DFT results

DFT (PBEsol) predicts that Bi_S (site 1 of 2) in monoclinic CdCu2SiS3Te (Cm) (sublattice concentration 1/12) (remark: doubtful) has a substitutional energy of 2.52 eV. hybrid DFT (HSE06) predicts that Mo_Ti (site 2 of 3) in trigonal Al2WTi3C2 (P3m1) (sublattice concentration 1/12) has a substitutional energy of 1.08 eV. PET-MAD-S 1.6 (machine-learned potential) predicts that N_C in trigonal Nb2CSSe (P3m1) (sublattice concentration 1/7) (remark: doubtful: it includes the strain energy of another functional's geometry) has a substitutional energy of -0.98 eV. DFT (r2SCAN) predicts that orthorhombic GaZn7Ag4Mg4 (Immm) (middle pair) (remark: doubtful) has an E_int of the pair (< 0 for attraction) of 0.012 eV.